First-principles data

Rh(111) precovered with 6.4 CH₃/nm² and bearing adsorbed Rh(C₂H₄)₂(acac), 1.57 nm² cell, acac: acetylacetonate by optB88-vdW//rev-vdW-DF2 (remark: the same calculation in rev-vdW-DF2 missed its lab check on clean surfaces) → surface binding energy of the adsorbate, Eb (negative if bound) -1.30 eV
IrAl in Pm3̄m, cubic, randomly distributed substitutional Mg on Al sites, c = 25.0/100 per lattice site, or 50% relative to Al sites only by r²SCAN on PBEsol geometries → N(EF) 0.22 states/(eV atom)
a-GaZnO (Ga:Zn = 5:1), Zn atom (bonded to 4 O; to 3 O without the defect; 3.86 Å from the defect) at an O vacancy holding one H (charge -1; as H on metal; the missing O was bonded to 3 Ga; nearest metals Ga at 1.5 Å, Ga at 1.5 Å, Ga at 1.8 Å, Ga at 3.3 Å and Ga at 3.5 Å) by r2SCAN (remark: such values missed their lab check; a learned potential made the glass; metals trap two of the electrons) → ⁶⁷Zn quadrupole coupling C_Q (eQV_zz/h) 30.0 MHz, asymmetry ηQ of the quadrupole coupling tensor 0.86
adsorbed CH₂NCH₂ on Pt(111) by RPBE//rev-vdW-DF2 (remark: the same calculation in rev-vdW-DF2 missed its lab check) → reaction energy to form it from the gases CH₄, NH₃ and H₂ 3.28 eV
hydroxylated monoclinic HfO2(-111), with 2.3 terminal OH and 2.3 bridging OH per nm², band of the O-H stretch of hydrogen-bonded OH bonded to two Hf (the higher in wavenumber of 2 such; one mode per cell) at the reacting site after the step O-H* + Si2Cl6 → O-Si(SiCl3)Cl2* + HCl (SiCl3 = trichlorosilyl), 1.3 nm² cell by rev-vdW-DF2 (remark: such values missed their lab check in r2SCAN+rVV10; the product may have lower forms) → harmonic frequency 3294 cm-1
metathesis reaction RuCl₂(CO)₃ + Zn(C₂H₅)₂ → Ru(C₂H₅)Cl(CO)₃ + Zn(C₂H₅)Cl in the gas phase by ωB97X-D3(BJ) → entropy change of the reaction at 298 K and 1 bar -23.8 J/(mol K), ZPE contribution to the enthalpy of reaction 2.9 kJ mol⁻¹
Si₃N₄ on polar GaN surfaces, N dangling bond (backed by two Si) (charge -1; 3.2 Å into the amorphous Si3N4 from the interface at the Ga face (0001) of GaN; nearest its centre are N at 0.0 Å, Si at 1.7 Å and Si at 1.7 Å) in a stack by PBEsol on HSE06 geometries (remark: atoms' shifts narrowly missed their lab check; one small model of the interface; the defect has rebonded away from its first site) → defect-induced N 1s core-level binding energy shift (initial-state approximation, single atom at 2.9 Å from the defect centre, higher-valued of 2 groups there) -0.21 eV, initial-state N 1s BE shift due to the defect for the atom with the lower of 2 distinct values 3.1 Å from its center -0.27 eV, defect-induced N 1s core-level binding energy shift (initial-state approximation, single atom at 3.1 Å from the defect centre, higher-valued of 2 groups there) -0.13 eV, initial-state N 1s BE shift due to the defect for the atom with the lower of 2 distinct values 3.4 Å from its center -0.46 eV, defect-induced N 1s core-level binding energy shift (initial-state approximation, single atom at 3.4 Å from the defect centre, higher-valued of 2 groups there) -0.26 eV, defect-induced initial-state Si 2p core-level shift for one atom 3.5 Å from the defect center -0.21 eV
clean InAs(110) surface, F atom (in F5W; bonded to W; F-W 1.89 Å) of the adsorbed product of the step WF6 → WF5* + F*, surface concentration Γ = 0.64 nm⁻² by r²SCAN+rVV10 (remark: the product may have lower forms) → height above the topmost non-hydrogen atom of the adsorbate-free surface 2.8 Å
H-Ge(111) surface with each top Ge atom singly terminated, etch step Br2(g) → Br (on a further Ge) + Br (on the site's own Ge), with the surface's Ge-Ge and Ge-Ge (the named bond) parted, and Ge-H formed (the first reaction of Br2 near the Ge-Ge back bond of (*Ge)3GeH), 1.25 nm² surface cell by HSE06-D3(BJ)//r²SCAN+rVV10 (remark: its k-points omit Γ, so the gap may be too wide) → calculated Eg of the thin slab before reaction, surface states included 1.82 eV, pre-reaction highest occupied energy level of the slab with respect to vacuum -4.86 eV, E_LUMO − E_vac of the slab before reaction -3.04 eV, calculated Eg of the thin slab at the TS, surface states included 1.00 eV, calculated gap between the highest occupied and lowest unoccupied levels of the thin slab with adsorbed products, including surface states 1.35 eV
bare α-Al2O3(0001), surface Al atom (bonded to 3 O, and to Cl of the adsorbate; 0.3 Å above the adsorbate-free surface's top heavy atom; one of 3 alike) beside reacted WCl6 (split into Cl5OW (with O from the slab, on Al) and Cl (on Al)), coverage 0.73 per nm² by r²SCAN+rVV10 (remark: other products may be lower) → shortest Al–O bond length 1.72 Å, distance from Al to its farthest bonded O neighbor 1.73 Å, length of the Al-Cl bond to the adsorbed species 2.29 Å
SiH(NMe2)3 adsorbed on fluorinated bixbyite In2O3(111), with 3.4 bridging F per nm², coverage 0.56 per nm², reacted: split into SiC6H18N3F (with F from the surface, unbound) and H (on O), 1 Si-H bond opened by RPBE-D3//r²SCAN+rVV10 (remark: not checked against measurements; electrons probably enter the slab's conduction band, so it's sensitive to the cell and method; other products may be lower) → energy of reactive adsorption from the gas phase, negative for exothermic adsorption -2.24 eV
initially bare Mo(110), then modified (added F: 10.7 per nm²), recoil ejection of F from the surface, kick along the outward normal to the F atom, which has 2 F-Mo bonds to the surface and is outermost, 0.84 nm² cell at 0 K by r²SCAN+rVV10 on r²SCAN geometries (remark: the same calculation in r2SCAN missed its lab check on differences between elements' cohesive energies) → ΔE for removal of neutral F to infinity (all atoms frozen) 5.32 eV
freestanding (001)-oriented monoclinic HfO₂ (P21/c) thin film with a thickness of 6 cation layers, bare 2×1 supercell of 53 Å² with 1 Mg substituting for Hf and 1 O vacancy, dopants in cation layer 2 from the surface by r²SCAN+rVV10 (remark: this method missed its lab check) → Mg segregation energy relative to the central layer of the film, negative for favorable segregation -0.998 eV per Mg
bare Pd(111) surface, ordered monolayer of the thiol C8H18S (R-SH → RS* + ½ H2, R = octyl) by BEEF-vdW on rev-vdW-DF2 geometries (remark: not checked against measurements; r2SCAN+rVV10's magnetism here may be an artefact; a small difference, which magnifies errors) → differential reaction energy per molecule from 3.81 to 4.36 molecules/nm² (negative = favorable) -0.8 eV, differential reaction energy per molecule from 4.36 to 5.09 molecules/nm² (negative = favorable) -0.2 eV
Zr segregant at the Ti-terminated Ir(111)/TiN(111) coincidence interface, Γ = 1/1.02 atoms/nm², 16:13 interface supercell, twisted by 13.9°, TiN lattice strained 0.8% and 0.8% by RPBE (remark: the same calculation in r2SCAN missed its lab check; an idealized interface, with no sites tried inside the TiN; the conductor would break within itself first) → ΔW_sep per solute atom (Rice-Wang), solute on the Ir fracture surface, negative for embrittlement -0.53 eV
oxygen vacancy in amorphous indium–hafnium oxide (In:Hf atomic ratio 5:1), mean over sites, EF = Ec, versus ½O₂ by DD-PBE0 (remark: a learned potential made the glass; not checked against measurements) → energy of formation for charge state +2 3.18 eV
Mo₃Al in Pm3̄n, cubic, vacancy-mediated migration of rhenium, occupying the Mo lattice site, associated with a missing Mo atom by optB86b-vdW on r²SCAN geometries (remark: not checked against measurements) → impurity–vacancy binding energy (positive if attractive) 0.15 eV
amorphous In-Ga-Zn oxide (In:Ga:Zn = 2:1:3), Zn atom (bonded to 4 O; 3.92 Å from the defect) at an O vacancy holding one H (charge -1; as H on metal; the missing O was bonded to 2 In, 1 Ga and 1 Zn; nearest metals In at 2.0 Å, In at 2.2 Å, Zn at 2.5 Å, Ga at 3.0 Å and Zn at 3.1 Å) by r2SCAN (remark: such values missed their lab check; a learned potential made the glass; metals trap two of the electrons, and in HSE06 such forms are almost never as stable as charge +1) → ⁶⁷Zn quadrupole coupling C_Q (eQV_zz/h) -20.6 MHz, asymmetry ηQ of the quadrupole coupling tensor 0.81
clean (110) face of GeO₂ in the tetragonal rutile structure, etch step *OH + *OH → *O + H2O(g) (H2O forming from OH and a neighbouring OH; once the site has reacted with 2 HF), 1.07 nm² surface cell by HSE06-D3(BJ)//r²SCAN+rVV10 (remark: sensitive to the slab's thickness) → calculated Eg of the thin slab at the TS, surface states included 3.56 eV, calculated thin-slab band gap including surface states after the reaction step and removal of any gaseous product 3.47 eV, E_HOMO − E_vac of the slab (after the step, any gaseous product desorbed) -9.68 eV, lowest unoccupied orbital energy ε_LUMO of the slab relative to E_vac (post-step, any volatile product removed) -6.21 eV
titanium silicocarbide in P6₃/mmc, hexagonal, vacancy-mediated migration of iridium, occupying the Si lattice site, associated with a missing Si atom by r2SCAN → iridium Bader net charge in the minimum-energy state -2.06 e, local magnetic moment on Ir in the most stable configuration 0 Bohr magnetons, defect-induced volume change upon relaxation, lowest-energy state 6.1 Å^3, shortest Ir-Si distance in the lowest-energy state 2.46 Å, shortest Ir-Ti distance in the lowest-energy state 2.60 Å
titanium replacing one host atom in the outermost plane of the ruthenium (101̄1) surface by rev-vdW-DF2 → Ti height above the topmost atoms of the clean surface 0.16 Å, off-site displacement of Ti 0.22 Å, nearest-neighbor Ti–Ru distance 2.58 Å, Ti Bader charge 1.20 e, maximum host-atom displacement 0.04 Å
metathesis reaction MoBr₄ + BCl₃ → MoBr₃Cl + BBrCl₂ in the gas phase by r²SCAN-D4//ωB97X-D3(BJ) (remark: not checked against measurements; one step's saddle wasn't found in DFT) → enthalpy of the activated complex at 298 K relative to the separated-reactant asymptote (triplet route, elementary step 2 of 2) 25.3 kJ mol⁻¹
formation of Hhfac* and OH* from hfac* and H₂O* on Ir(100), Hhfac: hexafluoroacetylacetone (enol), hfac: hexafluoroacetylacetonate by harmonic transition-state theory on optB88-vdW//rev-vdW-DF2 (remark: the same calculation in rev-vdW-DF2 missed its lab check on barriers; a lower minimum lies just before the saddle) → base-10 logarithm of the per-site forward rate constant in s⁻¹ at 200 °C and unit coverages 9.6, base-10 logarithm of the per-site forward rate constant in s⁻¹ at 300 °C and unit coverages 9.8, base-10 logarithm of the per-site forward rate constant in s⁻¹ at 400 °C and unit coverages 9.9
α-cristobalite SiO₂(101) surface with 4.9 single silanol groups per nm², band of the bend of OH bonded to Si (mixed with the Si-O stretch of OH bonded to Si; motion of the slab's own bonds; 2 modes per cell) at the reacting site before the step O-H* + HfBr4 → O-HfBr3* + HBr, cell area 1.6 nm² by r²SCAN+rVV10 (remark: such values missed their lab check in r2SCAN+rVV10) → intensity-weighted ⟨ν̃_harm⟩ 983 cm-1
outward diffusion of Si at the Al/Ru-terminated RuAl(110) surface, 1.3 Si atoms/nm², from its most stable site 2.15 to 4.3 Å deep to that on the surface by RPBE on rescaled rev-vdW-DF2 geometries (remark: not checked against measurements; metastable, as a structure with a displaced host atom lies over 1 eV lower; the saddle leads to a state with a displaced host atom; not the effective barrier, as the route passes a lower minimum that would trap the atom) → ETS − EIS without zero-point energy 0.10 eV
a-InZnO (In:Zn = 1:2), Zn atom (bonded to 4 O at 1.94 to 2.01 Å) (the higher in coupling of 2 such), pristine, quenched model 7 by LAK on r²SCAN geometries (remark: such values missed their lab check; a learned potential made the glass) → ⁶⁷Zn quadrupole coupling C_Q (eQV_zz/h) -15.3 MHz
polar Pca2_1 Hf₀.₅Zr₀.₅O₂(001) slab between the Ti faces of two TiN(111) electrodes shorted together, 8 cation planes thick, ordered alloy, rock-salt TiN strained to fit the film, abrupt single-domain model, polarization counted from cubic fluorite, with La in place of all the outermost cations and 1/2 O removed for each outermost cation at its top interface, polarized toward the top interface by PBEsol with a finer k-mesh on r²SCAN+rVV10 geometries (remark: the same calculation in HSE06 missed its lab check; sensitive to spin) → conduction-band offset from the electrode Fermi level (P away from the interface) 0.74 eV, EC − EF at the interface that the polarisation points towards 0.85 eV, φBp at the interface where P points from the electrode into the film 3.30 eV, depth of the valence-band maximum below the electrode Fermi level (P toward the interface) 3.18 eV
wurtzite beryllia in P6₃mc, hexagonal, interstitial nitrogen atom (Nᵢ), at the lowest point of the migration energy curve by HSE06 (remark: not checked against measurements) → minimum principal component of the elastic dipole tensor, charge state -1, Fermi level at the valence band maximum (positive for expansion) 15.6 eV, median eigenvalue of Pij for q = -1 and EF = Ev (positive = lattice expansion) 17.8 eV, P_max(q = -1, EF = E_VBM), largest eigenvalue of the elastic dipole tensor (positive = expansion) 29.8 eV
the reaction SiClOCH3* → CH3O* + SiCl* on Si-terminated HfSi(210) (axes b < c < a) by harmonic transition-state theory on RPBE//rev-vdW-DF2 → log10 of the forward rate constant in s⁻¹ at 200 °C 10.3, log10 of the forward rate constant in s⁻¹ at 300 °C 10.8, log10 of the forward rate constant in s⁻¹ at 400 °C 11.2, log10 of the backward rate constant in site⁻¹ s⁻¹ at 300 °C and unit coverages 7.7
wurtzite GaN with Be on 8.33% of the cation sites and Sn on 8.33% of the cation sites, stress-free, one quasi-random Ga40Be4Sn4N48 cell, uniform polarization reversal through the layered hexagonal structure by r²SCAN+rVV10 → average displacement of the anions with respect to the cations 1.268 Å, average dynamical charge per anion along the switching path -2.97 e
TiTaN₂ in I4₁/amd, tetragonal, cadmium incorporated on the titanium sublattice (CdTi), alloy with ordered site occupancies by optB86b-vdW on r²SCAN geometries (remark: not checked against measurements) → Cd impurity formation energy, referenced to bulk Cd and bulk Ti 5.54 eV
zinc-blende GaAs in F-43m, Au on Ga's site, charge 0, spin 1, about C3v symmetry, nucleus: Au with 4 As at 2.47 to 2.53 Å, part of the defect and with the most spin by HSE06 (remark: transition-metal guests' couplings missed their lab check; the ground state is unsure; sensitive to the k-mesh; the orbital term is left out, and may be large) → ¹⁹⁷Au isotropic hyperfine coupling constant -46.2 MHz, gold-197 anisotropic hf parameter b (A∥ = a + 2b) -6.06 MHz